HSE06 hybrid DFT run on wurtzite AlN, Zr_Al–Y_Al center, ground-state configuration in each charge state (remark: not checked against measurements) finished: minimum eigenvalue of the elastic dipole tensor P(q = +1), electron chemical potential at the VBM (positive for a defect that expands the host) = 25.3 eV, elastic dipole tensor, middle principal component, q = +1, EF at VBM, positive if the defect expands the lattice = 28.3 eV, largest principal value of the elastic dipole tensor in charge state +1 with the Fermi level at the VBM (positive for lattice expansion) = 28.7 eV
DD-r2SCAN run on corundum (Al2O3), N_O–Ge_Al center, ground-state configuration in each charge state (remark: the supercell may bias an open shell's anisotropy; not checked against measurements) finished: minimum eigenvalue of the elastic dipole tensor P(q = +1), electron chemical potential at the VBM (positive for a defect that expands the host) = 1.8 eV, elastic dipole tensor, middle principal component, q = +1, EF at VBM, positive if the defect expands the lattice = 5.2 eV, largest principal value of the elastic dipole tensor in charge state +1 with the Fermi level at the VBM (positive for lattice expansion) = 11.4 eV
HSE06 hybrid DFT run on hafnon (HfSiO4), Y_Hf–N_O center, ground-state configuration in each charge state (remark: the pair may not be bound; not checked against measurements) finished: minimum eigenvalue of the elastic dipole tensor P(q = -2), electron chemical potential at the VBM (positive for a defect that expands the host) = 17.3 eV, elastic dipole tensor, middle principal component, q = -2, EF at VBM, positive if the defect expands the lattice = 17.6 eV, largest principal value of the elastic dipole tensor in charge state -2 with the Fermi level at the VBM (positive for lattice expansion) = 23.1 eV
r2SCAN meta-GGA run on monoclinic HfO2 (space group P21/c), interstitial W, in its lowest form at each charge (remark: not checked against measurements) finished: minimum eigenvalue of the elastic dipole tensor P(q = +2), electron chemical potential at the VBM (positive for a defect that expands the host) = 9.1 eV, elastic dipole tensor, middle principal component, q = +2, EF at VBM, positive if the defect expands the lattice = 20.7 eV, largest principal value of the elastic dipole tensor in charge state +2 with the Fermi level at the VBM (positive for lattice expansion) = 23.3 eV
r2SCAN meta-GGA run on ordered Hf0.5Zr0.5O2 (space group Pc), Y_Zr–Al_Zr center, ordered alloy, lowest-energy configuration for each charge state (remark: not checked against measurements) finished: lowest principal elastic dipole moment at charge 0 (positive sign: defect expands the lattice) = 3.5 eV, intermediate principal elastic dipole component, charge 0 (sign convention: positive = expansive) = 5.6 eV, P1 in the 0 charge state (elastic dipole principal values ordered P1 ≥ P2 ≥ P3, positive for dilatation of the crystal) = 14.4 eV